Simulation summary

ordered Hf0.5Zr0.5O2 (space group Pc), (Al_{Hf}–Ta_{Hf}) defect complex, ordered alloy | DFT-HSE06 (remark: the host may rearrange around Al_Hf–Ta_Hf(+2); the host may rearrange around Al_Hf(+1)) | binding energy (positive if they attract) (Fermi level at the host's own trapped hole's level) 0.14 eV
baddeleyite-type hafnia, (S_{O}–N_{i}) defect complex | PBE0 (remark: S_O–N_i(+3) can rearrange into a lower defect; S_O–N_i can rearrange into a lower defect; N_i can rearrange into a lower defect; a level of S_O–N_i may be missing) | binding energy (positive if they attract) (S_O(+2) + N_i(+1) → S_O–N_i(+3)) 0.91 eV
cubic diamond (carbon), (Al_{C}–Ge_{C}) defect complex | DFT-r2SCAN | binding energy (positive if they attract) (Al_C(+1) + Ge_C(0) → Al_C–Ge_C(+1)) 1.22 eV | binding energy (positive if they attract) (Al_C(0) + Ge_C(0) → Al_C–Ge_C(0)) -0.93 eV | binding energy (positive if they attract) (Al_C(-1) + Ge_C(0) → Al_C–Ge_C(-1)) -3.01 eV
zircon-type hafnium orthosilicate, (Al_{Si}–Al_{Si}) defect complex | PBE0 (remark: the host may rearrange around Al_Si–Al_Si(+1)) | binding energy (positive if they attract) (Al_Si(0) + Al_Si(+1) → Al_Si–Al_Si(+1)) 1.09 eV